According to r2SCAN+rVV10, the surface of amorphous HfO2, initially clean, on which O atoms at an areal density of 0.8 nm⁻² have each been replaced with 2 Cl (1.20 nm² supercell) (remark: one patch of a glass that a learned potential made) has a N_broken (back bonds, per cell) of 0.0. At the scalar-relativistic Hartree-Fock level, the O + Cu system (two neutral atoms in free space) (lowest-lying state found, central collision (b = 0), energy in the centre-of-mass frame) (remark: not checked against measurements) shows a minimum approach distance at an energy of 1000 eV of 0.3863 Å and a minimum approach distance at an energy of 3000 eV of 0.2425 Å. According to r2SCAN+rVV10, a C atom (in C2H6Al; bonded to 3 H and Al, and to Al of the surface) of reacted AlMe3 (split into C2H6Al (on Al and N) and CH3 (on Al)) on bare (10-10) face of AlN (coverage 1.08 × 10¹⁴ cm⁻²) (remark: other products may be lower) has a minimum bond distance r_min(C–H) of 1.09 Å, a longest C–H bond length of 1.11 Å, a C-Al bond distance of 2.18 Å, a C–Al bond length to the surface of 2.11 Å and a vertical distance above the highest heavy atom of the adsorbate-free surface of 2.1 Å. According to DFT (r2SCAN), an O atom (bonded to 1 In, 1 Ga and 2 Zn; 2.42 Å from the defect) at an O vacancy holding two H (charge 0; as two H on metals; the missing O was bonded to 2 Ga and 1 Zn; nearest metals Zn at 1.7 Å, Ga at 2.0 Å, Ga at 2.7 Å, Zn at 2.8 Å and Zn at 3.5 Å) in low-density amorphous InGaZnO4 (5.24 g/cm³) (remark: such values missed their lab check; a learned potential made the glass; includes a lasting rearrangement of the glass) has an electric quadrupole coupling constant C_Q of the O-17 nucleus of 1.20 MHz and a quadrupolar asymmetry of 0.63. At the harmonic transition-state theory on RPBE//rev-vdW-DF2 level, the elementary step cyclo-CH(SiH3)CHCHCHCH* → (Cp)* + SiH3* on the Si termination of IrSi(011) (cell axes b < a < c) (remark: a much lower path may exist; it probably has a faster way to split) shows a log10 k_f(200 °C) in s⁻¹ of -13.1, a log10 k_f(300 °C) in s⁻¹ of -8.7, a log10 k_f(400 °C) in s⁻¹ of -5.6, a common logarithm of the rate constant of the back reaction in s⁻¹ per site, at 300 °C and unit coverages of -15.5 and a log10 of the reactive uptake coefficient per gas-surface collision at T = 300 °C of -24.1. At the DFT (PBEsol) level, an isolated 0.43 nm thick (10-10) slab of hexagonal Co (cobalt) (space group P63/mmc) (slab of 4 atomic layers cleaved to leave Co 0.71 Å above the underlying plane on each face) shows a relaxed interlayer distance between layers 1 and 2 from the top of 0.576 Å, a relaxed interlayer distance between layers 2 and 3 from the top of 1.463 Å and a relaxed interlayer distance between layers 3 and 4 from the top of 0.576 Å. At the ωB97M-V/C-PCM//B3LYP-D4 level, the aqueous cleavage of the Si-C bond of Si(OH)3-CH2OH (a cluster model of a low-k film, as made or after a plasma) by OH⁻ (3 further explicit waters, etchant at 1 mol/L, associative path) (remark: this method missed its lab check) shows a ΔG‡(25 °C, largest rise from reactants or any earlier minimum) of 105.7 kJ mol⁻¹ and a per-bond log10 TST rate (rate in s⁻¹) for 1 M etchant at T = 25 °C of -5.7. According to PBEsol at r2SCAN's lattice, B on Si's site next to Sn on Si's site in diamond cubic Si (space group Fd-3m) (charge -1, C3v symmetry, local vibrational mode: the 2nd highest of 2) has a harmonic mode frequency ω (64-site supercell, Brillouin zone sampled at one point) of 537 cm^-1. At the ωB97M-V//r2SCAN+rVV10 level, the reaction Ge-H* + SiH4 → Ge-SiH3* + H2 on Ge(100)-(2×1), with one H on each dimer atom (1.28 nm² cell) (remark: r2SCAN+rVV10 missed its lab check on barriers; other bonds change too) shows an activation barrier relative to the adsorbed state of 2.24 eV and a transition-state energy relative to the separated reactants of 1.96 eV. At the LAK on r2SCAN geometries level, an O atom (bonded to 2 In and 2 Zn at 1.99 to 2.18 Å) (the higher in coupling of 2 such) in amorphous indium zinc oxide with an atomic In:Zn ratio of 1:3 (quenched, defect-free, sample ID 3) (remark: such values missed their lab check; a learned potential made the glass) shows an electric quadrupole coupling constant C_Q of the O-17 nucleus of 1.54 MHz. According to rev-vdW-DF2, diffusion of the Al vacancy in bulk NiAl (remark: the same calculation in r2SCAN missed its lab check) has a barrier to migration of 1.67 eV. At the B2GP-PLYP-D3(BJ)//ωB97X-D3(BJ) level, the gas-phase dissociative electron attachment e⁻ + AlCl(NMe3) → AlCl⁻ + NMe3 (remark: not checked against measurements) shows a reaction threshold energy from thermochemistry at 0 K of 0.55 eV.